First-principles data

1. BeZnTe2 (space group #8): PET-OMat-S (machine-learned potential) bulk elastic modulus 49 GPa
2. Ca2Mg2AsTe2Cl (space group Imm2): HSE03 calculated direct band gap 1.916 eV
3. PbWF6 (space group #225), with the lattice vectors of CaWF6: PBEsol min. optical phonon freq. at Γ (imag. as negative) -133.2 cm-1
4. ordered Cs0.75Rb0.25Br (space group #65): revTPSS (remark: doubtful: it includes the strain energy of another functional's geometry) formation energy from the elements -1.91 eV/atom
5. GaAl4As2Bi3 (space group #119): PBE0 calculated bandgap energy 1.18 eV
6. lutetium oxide fluoride (space group #62): PBEsol calculated bandgap energy 4.99 eV
7. Mn2CoSn (space group F-43m), -2% biaxial strain in the (111) plane: HSE06 calculated bandgap energy 0.00 eV
8. Rh3P2 (space group #115): MACE-MPA-0 (machine-learned potential) cell volume per atom 14.5 Å^3/atom
9. RbClF (space group #139): PBEsol relative permittivity εr (electronic contribution, averaged over directions) 2.679, zero-frequency electronic refractive index (directional average) 1.637, refractive index difference ne − no 0.449
10. K2H2S (space group #139): HSE06 calculated bandgap energy 4.54 eV
11. LiFeI4 (space group #82): HLE17 (remark: not the ground state) max. atomic spin moment ms 3.591 μB
12. Be2AsN3 (space group #36): PBEsol (remark: without LO-TO splitting) highest Γ-point phonon frequency 828 cm-1
13. MgSc2GeO6 (space group #146), with the lattice vectors of MgSc2SnO6: GW (G₀W₀@HSE06) calculated bandgap energy 6.49 eV
14. ordered Cd0.2Mg0.8S0.4Te0.6 (space group #8): PBEsol relative permittivity εr (electronic contribution, averaged over directions) 5.660, zero-frequency electronic refractive index (directional average) 2.379
15. LaSc2Ga3 (space group #123): HISS (remark: without LO-TO splitting) highest Γ-point phonon frequency 235 cm-1
16. ordered Hf0.5Zr0.5SeTe (space group #164), ε_biax = -1% in the (0001) plane: vdW-DF3-opt1 cell volume per atom 26.5 Å^3/atom